Simulation summary

Within GGA-PBEsol, CuCo₅ intermetallic (Cmmm) (+0.75% biaxial strain in the (100) plane) is found to have an electronic DOS in a window of about ±0.2 eV centered on the Fermi energy of 1.052 states/eV per atom, a spin polarization near EF of -68.47 %, a highest spin moment of any atom of 1.694 μB, a strain energy Es of 1.045 meV per atom and an avg. in-plane stress (+ = tension) of 1.976 GPa.